Calculated properties

At the optB88-vdW//rev-vdW-DF2 level, Al(CH₃)₃* + MoO₂I₂* → Al(CH₃)₃I* + MoO₂I* on Mo(321) (remark: this method puts whole depositions too far uphill) shows a reaction energy (each species adsorbed separately) of 1.13 eV.
At the r²SCAN+rVV10 level, the reaction O-[C3H9Si]* + Mo(NMe2)4 → O-Mo(NMe2)3* + [C3H9Si]NMe2 (Mo(NMe2)4 = tetrakis(dimethylamido)molybdenum) at a full inhibitor layer of (dimethylamino)trimethylsilane (bound by SiMe3(NMe2) + H* → SiC3H9* + C2H7N; 2.8 per nm²), less one molecule per cell, on amorphous SiO₂ surface with an OH density of 4.1 nm⁻² (surface cell area 1.45 nm²) (remark: not checked against measurements; one patch of a glass that a learned potential made; the separated products may be too high; the slab has a lower form) shows a reaction energy (from the separated reactants to the separated products) of 0.33 eV.
At the optB88-vdW//rev-vdW-DF2 level, *HCOOH → *COOH + *H on Ru(0001) predosed with oxygen to 11.8 atoms nm⁻² (supercell area of 1.02 nm²) (remark: not checked against measurements) shows a reaction energy (each species adsorbed separately) of 0.48 eV.